Task: estimate the r2SCAN+DMFT at 600 K with a fixed double counting, paramagnetic result for Zn2V4O9 in P-1 (double counting: fixed, kelvin: 600).
Answer: paramagnet's gap by DMFT 0.0 eV, paramagnet's largest lasting local moment along one axis by DMFT 1.63 μB and largest instantaneous local moment along one axis by DMFT 2.01 μB

Q: What does r2SCAN+DMFT at 600 K, paramagnetic give for B1 Cr3 O6 in Pnma (double counting: following, kelvin: 600)?
A: The paramagnet's gap by DMFT is 2.8 eV, the paramagnet's largest lasting local moment along one axis by DMFT is 2.90 μB and the largest instantaneous local moment along one axis by DMFT is 3.03 μB.

Task: estimate the r2SCAN+DMFT at 600 K, paramagnetic result for Sm-124 (Ba2SmCu4O8) (double counting: following, kelvin: 600) (remark: 4f levels left out).
Answer: paramagnet's gap by DMFT 0.0 eV